Computed values

interfacial sulfur impurity on silicon lattice sites, NiSi(212) on Si(001), 1.69·10¹⁴ at./cm²; hybrid DFT (HSE06) (remark: a lone dopant may differ; an idealized interface; the same calculation in r2SCAN failed its lab check); shift of the electron barrier (doped less clean): -0.30 eV
Ga in place of Si at the interface of NiSi(001) on Si(001), 1.12×10¹⁴ per cm²; DFT (r2SCAN) (remark: an idealized interface; this method failed its lab check); shift of the electron barrier (doped less clean): -0.05 eV
Ga-for-Ge/Si substitution at the Ti5Si3(0001)/Si0.5Ge0.5(111) heterointerface, 1.88·10¹⁴ at./cm²; hybrid DFT (HSE06) (remark: another sort of site lies lower; an idealized interface; the same calculation in r2SCAN failed its lab check); shift of the electron barrier (doped less clean): 0.08 eV
N_Si substitutional defect at the Si(001)/C49-TiSi2(010) interface, 1.69·10¹⁴ at./cm²; hybrid DFT (HSE06) (remark: another sort of site lies lower; an idealized interface; the same calculation in r2SCAN failed its lab check); shift of the electron barrier (doped less clean): 0.01 eV